{"formula": "amorphous InGaZnO4 with a surface OH density of 6.9 nm⁻²", "case": "O atom (in C6H15O3Si; bonded to C and Si; accepting an H bond from O; one of 2 alike) of the adsorbed product of the step O-H* + Si(OEt)4 → O-Si(OEt)3* + EtOH, adsorbate coverage of 0.86 per nm²", "xc": "HSE06 ΔSCF on r2SCAN+rVV10 geometries", "remark": "not checked against measurements; one small patch, and a learned potential made the glass; the surface is metastable, as it has a lower form; the product may have lower forms", "core-level O 1s binding-energy shift (relative to O bonded to C and Si in gaseous Si(OEt)4) [eV]": -0.40}